We ran r2SCAN+rVV10 on monoclinic La₄AsTe₂S (P2/m) and found that its S-3p N(EF) per eV per S atom is 0.035.

We ran r²SCAN on Sr2CaTaO6 (C2/m) and found that its Sr-4d N(EF) per eV per Sr atom is 0.068, its Ca-3d N(EF) per eV per Ca atom is 0.048, its Ta-5d N(EF) per eV per Ta atom is 0.010 and its O-2p N(EF) per eV per O atom is 0.97.